First-principles data

| crystal | symmetry | case | theory | result |
|---|---|---|---|---|
| LaAl2Si2 | P-3m1 | neutral Si vacancy, 45-atom cell | r2SCAN+SOC | density of states within about 0.4 eV of the Fermi level 0.370 states/eV per atom |
| pentavanadium octasulfide | #12 | Ga_S center (site 2 of 3), Ga doping level: 12.5% | LDA | density of states within about 0.4 eV of the Fermi level 0.653 states/eV per atom; spin polarisation near the Fermi level 11.08 %; net spin moment of the cell 1.618 μB; largest spin moment on one atom 1.441 μB |
| Ir2Ni5Ga | #69 | - | PBEsol | density of states within about 0.4 eV of the Fermi level 1.353 states/eV per atom |
| Ti5Rh4Pd | #123 | - | r2SCAN | density of states within about 0.4 eV of the Fermi level 1.087 states/eV per atom |
| A15 Nb3Si | - | Ru_Nb center, 1 out of 24 | r2SCAN+rVV10+SOC | density of states within about 0.4 eV of the Fermi level 0.897 states/eV per atom |
| AgCuGa4 | #123 | - | LDA | density of states within about 0.4 eV of the Fermi level 0.312 states/eV per atom |
| SrPtCuAl5 | Imm2 | - | HSE06 | density of states within about 0.4 eV of the Fermi level 0.236 states/eV per atom |
| TaNbRh6Co6Al2 | Imm2 | - | r2SCAN+rVV10 | density of states within about 0.4 eV of the Fermi level 0.952 states/eV per atom; energy of mixing from TaRh3Co3Al and NbRh3Co3Al in the Amm2 structure 0.066 meV/atom |